Calculations on hexagonal chromium disilicide (-3% biaxial strain parallel to (0001)) with r2SCAN yield a lowest optical phonon frequency at Γ (imaginary shown as negative) of 214.2 cm-1.